| Compound | Symmetry | Case | Functional | Remark | Result | observed |
|---|---|---|---|---|---|---|
| cubic Ca₃PbS (calcium lead sulfide) | Pm-3m | at 1 GPa | PBEsol | doubtful: differences from other cells or methods may come from unequal k-meshes, smearings or other settings | shear modulus (Hill average) 30.42 GPa; Young's modulus (Hill average) 74.28 GPa; elastic constant C11 111.8 GPa; elastic constant C12 10.61 GPa; elastic constant C44 21.35 GPa; Poisson's ratio (Hill average) 0.221 | - |
| tetragonal PbFe₂SnO₆ (lead iron tin oxide) | P4/mmm | - | SevenNet-0 (machine-learned potential) | - | shear modulus (Hill average) 26.96 GPa; Young's modulus (Hill average) 75.60 GPa; elastic constant C11 146.8 GPa; elastic constant C12 133.5 GPa; elastic constant C13 103.5 GPa; elastic constant C33 181.6 GPa | - |
| cubic SnSi₇ (tin silicide) | P-43m | - | LDA | - | shear modulus (Hill average) 54.64 GPa; Young's modulus (Hill average) 135.6 GPa; elastic constant C11 142.6 GPa; elastic constant C12 59.53 GPa; elastic constant C44 65.68 GPa; Poisson's ratio (Hill average) 0.241 | - |
| PtPb2 | P31m | - | SevenNet-l3i5 (machine-learned potential) | - | shear modulus (Hill average) 8.46 GPa; Young's modulus (Hill average) 22.88 GPa; elastic constant C11 49.20 GPa; elastic constant C12 25.05 GPa; elastic constant C13 18.46 GPa; elastic constant C33 26.14 GPa | - |
| InGaAs2 | P3m1 | - | PET-MAD-S 1.6 (machine-learned potential) | - | shear modulus (Hill average) 31.66 GPa; Young's modulus (Hill average) 80.38 GPa; elastic constant C11 101.0 GPa; elastic constant C12 40.69 GPa; elastic constant C13 27.87 GPa; elastic constant C33 129.2 GPa | - |
| monoclinic SnSiN₂O | Cc | - | SevenNet-0+D3(BJ) (machine-learned potential) | - | shear modulus (Hill average) 43.51 GPa; Young's modulus (Hill average) 107.2 GPa; Poisson's ratio (Hill average) 0.232; longitudinal speed of sound in a polycrystal 5.452 km/s; transverse speed of sound in a polycrystal 3.222 km/s; elastic Debye temperature 429.8 K | - |
| trigonal GaAlBAs₃ | P3m1 | - | PBE | - | shear modulus (Hill average) 48.54 GPa; Young's modulus (Hill average) 119.8 GPa; elastic constant C11 135.7 GPa; elastic constant C12 40.14 GPa; elastic constant C13 36.24 GPa | - |
| cubic W₆PtCu intermetallic | Pm-3 | - | EAM (force field) | - | shear modulus (Hill average) 122.4 GPa; Young's modulus (Hill average) 318.8 GPa; elastic constant C11 506.3 GPa; elastic constant C12 149.6 GPa; elastic constant C44 94.74 GPa | - |
| tetragonal Mn₃Co₃Si₂ (manganese cobalt silicide) | P-4m2 | - | PET-OMat-S (machine-learned potential) | - | shear modulus (Hill average) 79.92 GPa; Young's modulus (Hill average) 198.1 GPa; elastic constant C11 194.5 GPa; elastic constant C12 127.8 GPa; elastic constant C13 78.94 GPa; elastic constant C33 188.9 GPa | - |
| monoclinic Ni₃CoB₄ (nickel cobalt boride) | Pm | - | PET-OMat-S (machine-learned potential) | - | shear modulus (Hill average) 111.7 GPa; Young's modulus (Hill average) 294.0 GPa; Poisson's ratio (Hill average) 0.317; longitudinal speed of sound in a polycrystal 7.574 km/s; transverse speed of sound in a polycrystal 3.924 km/s; elastic Debye temperature 654.8 K | - |
| HfZrSnO6 | P3m1 | - | MACE-MPA-0 (machine-learned potential) | - | shear modulus (Hill average) 94.28 GPa; Young's modulus (Hill average) 250.4 GPa; elastic constant C11 374.6 GPa; elastic constant C12 156.2 GPa; elastic constant C13 208.4 GPa; elastic constant C33 289.1 GPa | - |
| tetragonal Cs₃NbO₈ (cesium niobium oxide) | I-42m | - | SevenNet-l3i5 (machine-learned potential) | - | shear modulus (Hill average) 7.43 GPa; Young's modulus (Hill average) 19.93 GPa; elastic constant C11 45.19 GPa; elastic constant C12 16.74 GPa; elastic constant C13 12.23 GPa; elastic constant C33 25.40 GPa | - |
| cubic P₂O₃ | Fd-3m | - | r²SCAN+D3(BJ) | - | shear modulus (Hill average) 5.61 GPa; Young's modulus (Hill average) 14.00 GPa; elastic constant C11 14.08 GPa; elastic constant C12 6.83 GPa; elastic constant C44 7.52 GPa | - |
| rock-salt MgO | - | - | PET-OMat-S (machine-learned potential) | - | shear modulus (Hill average) 116.5 GPa; Young's modulus (Hill average) 278.7 GPa; elastic constant C11 271.5 GPa; elastic constant C12 93.16 GPa; elastic constant C44 139.4 GPa; Poisson's ratio (Hill average) 0.196 | shear modulus 130.3 GPa (cubic), Young's modulus 320 GPa (cubic), C11 294 GPa (cubic), C12 91 GPa (rock-salt), C44 160 GPa, Poisson's ratio 0.184 (rock salt, 293 K, Hill average of single-crystal constants, resonance) |
| ZrO2 | P42/nmc | - | PBE | - | shear modulus (Hill average) 50.73 GPa; Young's modulus (Hill average) 138.1 GPa; elastic constant C11 337.6 GPa; elastic constant C12 210.2 GPa; elastic constant C13 52.90 GPa | Young's modulus 210 GPa (tetragonal, ceramic, approximate value, Y2O3-stabilised); ZrO2 (monoclinic, P21/c): shear modulus 96.3 GPa (polycrystal, 298 K) |
| SiGe9 | R3m | - | MACE-MPA-0 (machine-learned potential) | - | shear modulus (Hill average) 43.20 GPa; Young's modulus (Hill average) 108.7 GPa; elastic constant C11 140.0 GPa; elastic constant C12 46.31 GPa; elastic constant C13 38.09 GPa; elastic constant C33 148.2 GPa | - |